We ran DFT-r2SCAN on a Cs2TiBrICl4(100) slab (I4mm) (14.8 Å slab) and found that its electron affinity is 4.80 eV.

When a sheet of InGaSeS is calculated with PBEsol+D3 (remark: doubtful), the electron affinity is 4.33 eV.

When an In2GaAs3(010) slab (Imm2) (12.6 Å slab) is calculated with DFT (LDA), the electron affinity is 4.36 eV.

When an In4AlP3Sb2(11-20) slab (R3m) (4.3 Å slab) is calculated with DFT (LDA), the electron affinity is 3.84 eV.